DFT results

1. Ni₂BaSi (Pmmn, No. 59), (100)-oriented surface, 4.0 Å thick film: PBEsol (remark: doubtful) density of electronic states g(E) within roughly 0.2 eV on either side of the Fermi level 0.491 states/eV per atom
2. PtY₃Mg₃Si₂ (P6̄2m, No. 189), (101̄0)-oriented surface, 6.2 Å thick film: PBEsol E_surf 1.4 J m-2
3. 6R-tantalum disulfide (R3m, No. 160), Au substituting for Ta (Au_Ta) (site 1 of 2), site fraction 1/8: r²SCAN+rVV10 energy of substitution 4.8 eV
4. MoZrSi (Pnma, No. 62): r²SCAN+SOC (remark: doubtful: it includes the strain energy of another functional's geometry) enthalpy of formation -0.8 eV per atom
5. Pt₉ZrMg₂ (P4/mmm, No. 123), Zn substituting for Pt (Zn_Pt) (site 1 of 4), site fraction 1/18: PBEsol density of electronic states g(E) within roughly 0.4 eV on either side of the Fermi level 0.591 states/eV per atom
6. Sc5AgSeS7 (R3m): HSE06 theoretical E_gap 2.5 eV
7. CdNa₂SiSe₄ (I4̄2m, No. 121): LDA volume 22 Å^3/atom
8. Cs2MoOBr5 (I4mm), (100) surface, 15.0 Å film: HSE06 E_vac − E_VBM 6.7 eV
9. HgCd₄S₃Te₂ (Cm, No. 8), (010)-oriented surface, 6.5 Å thick film: HSE06 E_surf 0.3 J m-2
10. SrMg2PtIn (I4mm), (100) surface, 13.1 Å film: r²SCAN+SOC WF 3.3 eV
11. Ru₅Hf₄Y (P4/mmm, No. 123), (110)-oriented surface, 6.9 Å thick film: r2SCAN E_surf 2.4 J m-2
12. VTiCl₆ (C2/m, No. 12): r²SCAN+rVV10 unit-cell parameter a 6.119 Å, lattice parameter b 10.60 Å, length of lattice vector c 5.880 Å
13. Al₂C (P3̄m1, No. 164), Sn substituting for Al (Sn_Al), site fraction 1/18: vdW-DF3-opt2 density of electronic states g(E) within roughly 0.4 eV on either side of the Fermi level 0.143 states/eV per atom
14. ScNiCu (I4mm), (110) surface, 4.5 Å film: r2SCAN nearest-neighbor distance averaged over all atoms 2.357 Å, slab thickness between the outermost nuclei 2.724 Å, shortest nearest-neighbor distance 2.309 Å
15. A15 Cr₃Ge, Ga substituting for Ge (Ga_Ge), 25% Ga substitution: LAK density of electronic states g(E) within roughly 0.4 eV on either side of the Fermi level 0.738 states/eV per atom
16. ordered In₀.₅Ga₀.₅S (P2₁/m, No. 11), (100)-oriented surface, 12.7 Å thick film: HSE06 conduction band minimum below the vacuum level 3.8 eV
17. δ-Al3Ni2 (P-3m1), As substituting for Al (11-fold site), 1 in 18: v2-sregTM density of electronic states g(E) within roughly 0.4 eV on either side of the Fermi level 0.273 states/eV per atom
18. PdSr₂ (I4/mcm, No. 140), (100)-oriented surface, 14.9 Å thick film: HSE06 WF 2.4 eV
19. Pt₂IrY₃Mg₃ (P6̄2m, No. 189): r2SCAN enthalpy of formation -0.9 eV per atom
20. AgCuIn4 (Fmmm), neutral In vacancy (site 2 of 2), 24-atom cell: HSE06 density of electronic states g(E) within roughly 0.4 eV on either side of the Fermi level 0.340 states/eV per atom
21. LiH2SeI (Pmma): TASK theoretical maximum bandgap in the neighbourhood of the Fermi energy 4.525 eV, theoretical HOMO-LUMO gap 4.525 eV
22. VAuAg₂S₄ (I4̄2m, No. 121), (100)-oriented surface, 5.5 Å thick film: PBEsol E_surf 0.3 J m-2
23. AlRbSbH (R3m, No. 160), (112̄0)-oriented surface, 13.1 Å thick film: sX-LDA conduction band minimum below the vacuum level 2.6 eV
24. InCdLiSe₃ (Cm, No. 8), (010)-oriented surface, 6.3 Å thick film: r2SCAN theoretical E_gap 2.0 eV